First-principles data

1. interstitial O in amorphous InGaZnO4 of low density (5.24 g/cm³), at a site where it rests at charge 0 as a peroxide ion, with O bonded to Ga at 1.94 Å, Ga at 1.97 Å, and O bonded to Zn at 1.97 Å, In at 2.34 Å, Fermi level at the conduction band minimum, against ½O2: r²SCAN (remark: a learned potential made the glass; not checked against measurements, and a related check on crystals missed; a single hole may be bound too weakly; one site in one model; includes a lasting rearrangement of the glass) formation energy (charge -1) -0.09 eV
2. α-Al2O3 (space group R-3c), Fe_Al defect, charge -2, spin 3/2, about C3 symmetry, nucleus: O with 3 Al at 1.77 to 1.87 Å and 1 Fe at 2.02 Å, 2.02 Å from the atom with the most spin, mean of 3 alike: DD-PBE0 on HSE06 geometries isotropic ¹⁷O hyperfine coupling a -6.76 MHz, axial ¹⁷O hyperfine coupling b (A∥ = a + 2b) -1.46 MHz, quadrupole coupling eQVzz/h of ¹⁷O 2.18 MHz, net spin on the atom (in its Voronoi cell) 0.023 electrons
3. low quartz (SiO2), Zr_Si defect, charge -1, spin 1/2, about C2 symmetry, nucleus: O with 2 Si at 1.61 to 1.63 Å, 3.42 Å from the atom with the most spin, mean of 2 alike: r2SCAN on HSE06 geometries (remark: a lower, rearranged state exists) quadrupole coupling eQVzz/h of ¹⁷O -5.08 MHz, net spin on the atom (in its Voronoi cell) 0.007 electrons
4. am-In2O3, In atom (with a share of the trapped electrons; neighbours O at 2.12, 2.16, 2.21, 2.35 and 2.63 Å; nearest metal In at 3.11 Å; 2.0 Å from the defect) at an O vacancy (charge 0; the missing O was bonded to 4 In; nearest metals In at 2.0 Å, In at 2.0 Å, In at 2.4 Å, In at 2.7 Å and In at 4.0 Å): r²SCAN (remark: not checked against measurements; a learned potential made the glass; it may ionize in a larger cell; with the core hole its sign may differ) initial-state In 1s binding-energy shift (relative to its element's mean in the defect-free film) 0.47 eV, initial-state In 1s binding-energy shift (relative to the same atom without the defect) 0.34 eV
5. 2H-WSe2 (P63/mmc) with a substitutional Nb_W density of 6.7×10²⁰ cm⁻³ (4.17% of the W sublattice), non-SOC calculation, bulk layered phase, ordered array of charge-neutral dopants, undoped lattice constants from r2SCAN+rVV10: HSE06 on r2SCAN+rVV10 geometries (remark: this method missed its lab check; the sampled k-points may miss some valleys) optical effective mass (undoped host with as many holes in jellium) 0.757 m_e, unscreened plasma energy (undoped host with as many holes in jellium) 1.11 eV
6. the gas-phase dissociative ionization e⁻ + GaH2(NiPr2) → GaH(NiPr2) + H⁺ + 2 e⁻: r2SCAN-D4//ωB97X-D3(BJ) (remark: not checked against measurements) thermochemical threshold energy at 0 K 16.95 eV
7. sinoite (Si2ON2), As_Si defect: r²SCAN Bader charge of the As atom (defect charge +1) 2.59 e, Bader charge of the As atom (defect charge -1) 1.61 e, Bader charge of the As atom (defect charge -3) 0.61 e, Bader charge of the As atom (defect charge -4) 0.01 e
8. Mo(110), with half a layer of O in threefold hollows (2×1), O atom (in O4Ru; bonded to Ru, and to 3 Mo of the surface; one of 2 alike) of reacted RuO4 (split into O3Ru (on Mo) and O (on Mo)), coverage 0.89 per nm²: PBEsol ΔSCF on r2SCAN+rVV10 geometries (remark: not checked against measurements; other products may be lower) core-level O 1s binding-energy shift (relative to O bonded to Ru in gaseous RuO4, after adding the adsorbate-free surface's work function) -3.80 eV
9. gas-phase reaction VEt4 → VHEt3 + C2H4: PBE0-D3(BJ) (remark: not checked against measurements) reaction enthalpy at 298 K 148.1 kJ/mol, reaction entropy at 298 K and 1 bar 162 J/(mol K)
10. dissociative electron attachment to gas-phase IrBr4 yielding Br⁻ and IrBr3: CCSD(T)//ωB97X-D3(BJ) (remark: not checked against measurements; a ground state's spin is unsure) thermochemical threshold energy at 0 K -1.51 eV
11. wurtzite Al0.75Sc0.25N with 2.08% Lu on the cation sublattice, zero pressure, one Al35Sc12LuN48 SQS: r²SCAN (remark: not checked against measurements) lattice constant a 3.234 Å, lattice constant c 5.026 Å
12. W(110) (clean surface), S atom (in CH3O2S; bonded to 2 O and C, and to W of the surface) of reacted MeSO3H (split into CH3O2S (on W) and OH (on W)), adsorbate coverage of 0.88 per nm²: RPBE ΔSCF on r2SCAN+rVV10 geometries (remark: not checked against measurements; other products may be lower) core-level S 2p3/2 binding-energy shift (relative to S bonded to 3 O and C in gaseous MeSO3H, after adding the adsorbate-free surface's work function) -3.51 eV